Calculated properties

1. HfTa₂V₃C₃ (hafnium tantalum vanadium carbide) in P3m1, trigonal: DFT-HSE06 computed band gap 0.00 eV